DFT results

compound  symmetry  system  theory  remark  result  experiment
Ga2Se2Te  I41md  -0.5% biaxial strain in the (100) plane  DFT (PBEsol)  -  harmonic average of the effective mass of holes over crystal directions 0.387 m0; E_strain 0.343 meV/atom; average in-plane stress (tensile positive) -0.262 GPa  -
La-In compound LaIn₃  Pm-3m, #221  on the lattice of CaIn3  WC  -  frequency of the lowest Γ-point optical mode (negative values denote imaginary frequencies) 78.73 cm-1  -
Fe-Ni compound FeNi₃  I4/mmm, #139  -  DFT (PBEsol)  -  DOS within ~0.2 eV of EF 0.993 states/eV per atom; mean Fermi velocity ⟨vF⟩ 2.408 10⁵ m/s; DOS spin polarization near EF -66.76 %; modulus of rigidity (Hill average) 107.2 GPa; E_VRH 277.4 GPa; c11 309.3 GPa  -
magnesium zinc sulfide Mg₄ZnS₅  R3m, #160  -0.75% uniaxial strain along [11-20]  hybrid DFT (HSE06)  -  V/N 22.0 Å^3/atom  -
Ta₆CAs₅  Amm2, #38  -  DFT (r2SCAN)  -  heat of formation -0.02 eV per atom  -
Co-Pd-Pt compound Co₂Pd₂Pt  I4mm, #107  -  PET-OMat-S (machine-learned potential)  -  c44 92.40 GPa; Poisson's ratio νH in the Hill approximation 0.323; polycrystalline longitudinal sound velocity 4.714 km/s; transverse wave speed cT in a polycrystalline solid 2.409 km/s; ΘD (elastic) 336.0 K  -
C₈H₄As₂  P2₁/c, #14  at 2 GPa  HSE06+D3  -  cell parameter a 3.997 Å; lattice parameter b 8.034 Å; unit-cell parameter c 11.65 Å; ρ 2.282 g/cm3; avg. NN distance rNN 1.255 Å; distance from hydrogen to the closest atom in its first coordination shell 1.081 Å  -
Mn2CoSn  F-43m  at 20 GPa  OFR2  doubtful  V/N 11.9 Å^3/atom  -
AlGaSSe₂  Pmm2, #25  -  optB88-vdW  doubtful: it includes the strain energy of another functional's geometry  heat of formation -0.80 eV per atom  -
HfSiO₄  Cmmm, #65  -1.2% biaxial strain in the (010) plane  hybrid DFT (HSE06)  -  calculated lowest direct band-gap energy E_dir 3.625 eV; harmonic average of the effective mass of holes over crystal directions 1.623 m0; E_strain 8.197 meV/atom; average in-plane stress (tensile positive) -10.65 GPa  -
cinnabar-type HgSe  P3₂21, #154  -  DD-r2SCANH  -  calculated energy band gap 1.44 eV  HgSe (F-43m): band gap 0.0 eV (zero-gap material)
Ca-Pt-Sn compound Ca₂PtSn  Cmc2₁, #36  -  MACE-MPA-0 (machine-learned potential)  -  bulk modulus K 51 GPa  -
Mn-Sn compound Mn₃Sn  Pm-3n, #223  -  DFT (PBEsol)  not the ground state  magnetic moment 1.12 Bohr magnetons per atom  -
niobium molybdenum nitride Nb₃MoN₃  Immm, #71  -  hybrid DFT (HSE06)  -  DOS within ~0.2 eV of EF 0.263 states/eV per atom  -
FeCo2Zn3  Cmmm  -  PET-OMat-S (machine-learned potential)  -  frequency of the lowest Γ-point optical mode (negative values denote imaginary frequencies) 132.5 cm-1  -
Mg-Sc-In compound MgScIn₆  P4/mmm, #123  -  DFT (LDA)  -  calculated energy band gap 0.00 eV  -